With RPBE + harmonic transition-state theory on rescaled r2SCAN geometries and vibrations, we obtain for Fᵢ diffusion in cubic wolfram (Pm3̄n) (HF/H₂ atmosphere at 1 bar per gas, treated as a dilute solid solution with no compound precipitation) (remark: not checked against measurements) a log₁₀ of the permeability Φ (atoms m⁻¹ s⁻¹) at 100 °C of -59.5, a log₁₀ of the permeability Φ (atoms m⁻¹ s⁻¹) at 400 °C of -25.3 and a log₁₀ of the permeability Φ (atoms m⁻¹ s⁻¹) at 800 °C of -9.4.

With r2SCAN + harmonic transition-state theory, we obtain for F migration by the interstitial mechanism in NiSi (Pnma) (on the way F takes a site of Si and pushes that atom out, in the fastest direction, along [010], under 1 bar each of HF and H2, as if the solution stayed dilute and no compound formed) (remark: not checked against measurements) a log₁₀ of the permeability Φ (atoms m⁻¹ s⁻¹) at 100 °C of -36.3, a log₁₀ of the permeability Φ (atoms m⁻¹ s⁻¹) at 400 °C of -12.2 and a log₁₀ of the permeability Φ (atoms m⁻¹ s⁻¹) at 800 °C of -0.9.

With r2SCAN+rVV10 + harmonic transition-state theory on rescaled r2SCAN geometries and vibrations, we obtain for Clᵢ diffusion in hexagonal tantalum(III) nitride (P6̄2m) (at rest Cl takes a site of N and pushes that atom out, in the fastest direction, nearly isotropic, under 1 bar each of HCl and H2, as if the solution stayed dilute and no compound formed) (remark: not checked against measurements; the small cell strains the interstitial, raising its energy; the small cell strains the saddle, raising its energy; one saddle of the network is mostly a move of host atoms, with an assumed prefactor; a lower path may have been missed) a log₁₀ of the permeability Φ (atoms m⁻¹ s⁻¹) at 100 °C of -141.0, a log₁₀ of the permeability Φ (atoms m⁻¹ s⁻¹) at 400 °C of -70.4 and a log₁₀ of the permeability Φ (atoms m⁻¹ s⁻¹) at 800 °C of -37.5.

Calculations on Nᵢ diffusion in hexagonal cobalt metal (P6₃/mmc) (ferromagnetic, along the fastest direction, in the (001) plane, NH₃ and H₂ partial pressures of 1 bar each, assuming a dilute solution and no compound formation) with PBEsol + harmonic transition-state theory on rescaled RPBE geometries and vibrations (remark: the same calculation in RPBE missed its lab check on diffusivities) yield a log₁₀ of the permeability Φ (atoms m⁻¹ s⁻¹) at 100 °C of -8.1, a log₁₀ of the permeability Φ (atoms m⁻¹ s⁻¹) at 400 °C of 6.2 and a log₁₀ of the permeability Φ (atoms m⁻¹ s⁻¹) at 800 °C of 13.0.

With RPBE + harmonic transition-state theory on rescaled r2SCAN geometries and vibrations, we obtain for Hᵢ diffusion in orthorhombic molybdenum hemicarbide (Pbcn) (tunneling neglected, along the fastest direction [001], p(H₂) = 1 bar, assuming a dilute solution and no compound formation) (remark: not checked against measurements) a log₁₀ of the permeability Φ (atoms m⁻¹ s⁻¹) at 100 °C of 6.9, a log₁₀ of the permeability Φ (atoms m⁻¹ s⁻¹) at 400 °C of 12.3 and a log₁₀ of the permeability Φ (atoms m⁻¹ s⁻¹) at 800 °C of 14.8.

Calculations on Oᵢ diffusion in cubic iridium (Fm3̄m) (O₂ atmosphere at 1 bar, treated as a dilute solid solution with no compound precipitation) with RPBE + harmonic transition-state theory on rescaled r2SCAN geometries and vibrations (remark: the same calculation in r2SCAN missed its lab check on diffusivities) yield a log₁₀ of the permeability Φ (atoms m⁻¹ s⁻¹) at 100 °C of -47.4, a log₁₀ of the permeability Φ (atoms m⁻¹ s⁻¹) at 400 °C of -18.3 and a log₁₀ of the permeability Φ (atoms m⁻¹ s⁻¹) at 800 °C of -4.8.

Calculations on Sᵢ diffusion in orthorhombic titanium disilicide (Fddd) (resting state: S_Si + kicked-out Si, ∥ [001] (fastest direction), cell setting a ≤ b ≤ c, 1 bar S₂ atmosphere, hypothetical dilute solution without compound formation) with RPBE + harmonic transition-state theory on rescaled r2SCAN geometries and vibrations (remark: not checked against measurements) yield a log₁₀ of the permeability Φ (atoms m⁻¹ s⁻¹) at 100 °C of -24.8, a log₁₀ of the permeability Φ (atoms m⁻¹ s⁻¹) at 400 °C of -5.8 and a log₁₀ of the permeability Φ (atoms m⁻¹ s⁻¹) at 800 °C of 3.0.

With r2SCAN + harmonic transition-state theory, we obtain for Clᵢ diffusion in tetragonal copper dialuminide (I4/mcm) (along [001], where transport is fastest, 1 bar Cl₂ atmosphere, treated as an ideal dilute solution without compound formation) (remark: not checked against measurements) a log₁₀ of the permeability Φ (atoms m⁻¹ s⁻¹) at 100 °C of -14.5, a log₁₀ of the permeability Φ (atoms m⁻¹ s⁻¹) at 400 °C of -0.2 and a log₁₀ of the permeability Φ (atoms m⁻¹ s⁻¹) at 800 °C of 6.5.